Computed values

Formula  Symmetry  Case  Functional  Remark  Substitution energy E_sub [eV]
L21 AlMn2Ti  -  In on the Al site (InAl), 1/8 substitution  vdW-DF-cx  doubtful: it includes the strain energy of another functional's geometry  1.35
Ga7AlSb8  Cm  Cd substituting for Ga (site 5 of 7), 1 in 21  PBEsol+D3  doubtful: it includes the strain energy of another functional's geometry  0.68
As2Ga3Sb  P31m, No. 157  Te on the As site (TeAs) (site 2 of 2), 1/12 substitution  DFT (PBEsol)  doubtful  0.46
AgCa2NRh  P4/mmm, No. 123  Sr on the Ca site (SrCa), 1/12 substitution  DFT (PBEsol)  -  0.29